Computed values

When antisite Si on the N sublattice paired with a H interstitial defect in beta-trisilicon tetranitride (P6_3/m) (charge +1, spin 1/2, on the N site with 3 Si at a mean 1.74 Å, about Cs symmetry, nucleus: Si with 4 N at 1.70 to 1.83 Å, 4.62 Å from the atom with the most spin) is calculated with HSE06 (remark: this charge is never the stable one; the isotropic part lacks core polarization), the smallest-magnitude principal value of the ²⁹Si hyperfine tensor is -18.9 MHz, the ²⁹Si A-tensor principal component of second-largest magnitude is -19.2 MHz and the largest-magnitude principal value of the ²⁹Si hyperfine tensor is -24.1 MHz.
When a substitutional Cl impurity at the C site in 4H-carborundum (4H polytype, charge 0, spin 1/2, on the hexagonal site of C, about Cs symmetry, nucleus: Si with 4 C at 1.88 to 1.91 Å and 1 Si at 2.64 Å, 2.64 Å from the atom with the most spin, mean of 2 alike) is calculated with HSE06 (remark: the isotropic part lacks core polarization), the smallest-magnitude principal value of the ²⁹Si hyperfine tensor is -20.3 MHz, the ²⁹Si A-tensor principal component of second-largest magnitude is -20.4 MHz and the largest-magnitude principal value of the ²⁹Si hyperfine tensor is -23.9 MHz.
When Sn at a substitutional site paired with a C interstitial defect in elemental silicon-I (charge +1, spin 1/2, about Cs symmetry, nucleus: Si with 4 Si at 2.33 to 2.36 Å, 3.39 Å from the atom with the most spin, mean of 2 alike) is calculated with HSE06 (remark: sensitive to the k-mesh; the isotropic part lacks core polarization), the smallest-magnitude principal value of the ²⁹Si hyperfine tensor is -17.7 MHz, the ²⁹Si A-tensor principal component of second-largest magnitude is -18.2 MHz and the largest-magnitude principal value of the ²⁹Si hyperfine tensor is -34.0 MHz.
We ran HSE06 on a vacant Ge site paired with a F interstitial defect in zinc-blende Si0.5Ge0.5 (an ordered alloy, charge -1, spin 1, about Cs symmetry, nucleus: Si with 4 Ge at 2.40 Å, 6.09 Å from the atom with the most spin, mean of 2 alike) (remark: the isotropic part lacks core polarization) and found that its smallest-magnitude principal value of the ²⁹Si hyperfine tensor is -5.98 MHz, its ²⁹Si A-tensor principal component of second-largest magnitude is -6.25 MHz and its largest-magnitude principal value of the ²⁹Si hyperfine tensor is -8.62 MHz.